Simulation summary

Au4CuGa2Zn (space group P4/mmm, tetragonal) (in the Rh4CuZnGa2 lattice) was studied in WC, where its density of states within about 0.2 eV of the Fermi level equals 0.234 states/eV per atom.

Within HLE17, AuYZn4 (space group F-43m, cubic) is found to have a density of states within about 0.2 eV of the Fermi level of 0.542 states/eV per atom.

Au2ScSn2Y (space group P3m1, trigonal) was studied in r2SCAN+rVV10 (remark: doubtful: the average over energy may be far from the value at the Fermi level itself, and can even change the other way), where its density of states within about 0.2 eV of the Fermi level equals 0.210 states/eV per atom.

Sr2Ni3Sb4 (space group P-4m2) was studied in WC, where its density of states within about 0.2 eV of the Fermi level equals 0.498 states/eV per atom.

CGeSi5Sn (space group P222, orthorhombic) (under uniaxial strain of +3% in the [001] direction) was studied in TASK, where its density of states within about 0.2 eV of the Fermi level equals 0.086 states/eV per atom.

Within DFT (LDA), InTe2Ti (space group P4/mmm, tetragonal) is found to have a density of states within about 0.2 eV of the Fermi level of 1.224 states/eV per atom, a mean Fermi velocity of 2.880 10⁵ m/s, a spin polarisation near the Fermi level of 61.69 % and a largest spin moment on one atom of 1.278 μB.

Cu5TlZn4 (space group P4/mmm, tetragonal) was studied in HISS, where its density of states within about 0.2 eV of the Fermi level equals 0.198 states/eV per atom.

Within DFT-HSE06, CoCu2Sc (space group P4/mmm, tetragonal) (in the ScIr2Co lattice) is found to have a density of states within about 0.2 eV of the Fermi level of 0.490 states/eV per atom, a spin polarisation near the Fermi level of -13.00 % and a largest spin moment on one atom of 2.027 μB.

Zr3GaN (space group Cmcm) (+2% uniaxial strain along [001], other dimensions held) was studied in AM05, where its density of states within about 0.2 eV of the Fermi level equals 0.590 states/eV per atom.

Within HISS, Al4FeGe2Sc2 (space group I4/mmm, tetragonal) is found to have a density of states within about 0.2 eV of the Fermi level of 0.316 states/eV per atom.

Within WC, FeHfPtSi2 (space group I-4m2, tetragonal) is found to have a density of states within about 0.2 eV of the Fermi level of 0.451 states/eV per atom.

Hf3Mo2C2N3 (space group R3m) was studied in DFT (LDA), where its density of states within about 0.2 eV of the Fermi level equals 0.375 states/eV per atom.

BiEu2Sb2 (space group Immm, orthorhombic) (2 GPa) was studied in DFT-r2SCAN, where its density of states within about 0.2 eV of the Fermi level equals 1.280 states/eV per atom, its spin polarisation near the Fermi level equals 76.09 % and its largest spin moment on one atom equals 6.465 μB.

Cu3Ni2 (space group P-3m1, trigonal) was studied in optB88-vdW+SOC, where its density of states within about 0.2 eV of the Fermi level equals 1.123 states/eV per atom.

Co2Ge3Hf3Mo (space group Amm2, orthorhombic) was studied in TASK, where its density of states within about 0.2 eV of the Fermi level equals 0.464 states/eV per atom.

Within DFT-r2SCAN, PdNiSn2 (space group P4mm) (+4.5% biaxial strain in the (001) plane, other dimensions held) is found to have a density of states within about 0.2 eV of the Fermi level of 0.447 states/eV per atom, a mean Fermi velocity of 5.456 10⁵ m/s, an energy relative to the unstrained cell of 46.06 meV/atom and a mean in-plane stress, positive in tension of 8.148 GPa.

LaNaO6Pb2 (space group P4/mmm, tetragonal) was studied in optB88-vdW, where its density of states within about 0.2 eV of the Fermi level equals 0.215 states/eV per atom.

AgCu4Ir (space group P3m1, trigonal) (+3% uniaxial deformation along [11-20], cell otherwise fixed) was studied in DFT-r2SCAN (remark: doubtful: the average over energy may be far from the value at the Fermi level itself, and can even change the other way), where its density of states within about 0.2 eV of the Fermi level equals 0.531 states/eV per atom.

Within DFT-HSE06, Al4Ta2Zr (space group I4/mmm, tetragonal) is found to have a density of states within about 0.2 eV of the Fermi level of 0.211 states/eV per atom.

Y4FeRuCo2 (space group Pm) (+1.5% biaxial strain in the (010) plane, other dimensions held) was studied in DFT-HSE06 (remark: doubtful: the cell isn't fully relaxed), where its density of states within about 0.2 eV of the Fermi level equals 0.644 states/eV per atom, its spin polarisation near the Fermi level equals -16.13 %, its largest spin moment on one atom equals 3.080 μB, its energy relative to the unstrained cell equals -0.700 meV/atom and its mean in-plane stress, positive in tension equals 1.291 GPa.

Within DFT-r2SCAN, Fe4MnNiPd4 (space group P4mm, tetragonal) is found to have a density of states within about 0.2 eV of the Fermi level of 0.580 states/eV per atom, a spin polarisation near the Fermi level of -54.30 % and a largest spin moment on one atom of 3.782 μB.

Within PBEsol+D3(BJ), Au2PbSb (space group P4/mmm, tetragonal) (in the Au2SnSb lattice) is found to have a density of states within about 0.2 eV of the Fermi level of 0.413 states/eV per atom and a mean Fermi velocity of 11.79 10⁵ m/s.

Within DFT-r2SCAN, NbCo2B4 (space group Immm) is found to have a density of states within about 0.2 eV of the Fermi level of 0.258 states/eV per atom, a shear modulus (Hill average) of 210.1 GPa, a Young's modulus (Hill average) of 512.3 GPa, a Poisson's ratio (Hill average) of 0.219, a longitudinal speed of sound in a polycrystal of 9.012 km/s and a transverse speed of sound in a polycrystal of 5.406 km/s.

PtInSi (space group P4/nmm) (+0.75% uniaxial strain along [110]) was studied in DFT-r2SCAN, where its density of states within about 0.2 eV of the Fermi level equals 0.297 states/eV per atom, its energy relative to the unstrained cell equals 0.337 meV/atom and its uniaxial stress, positive in tension equals 0.619 GPa.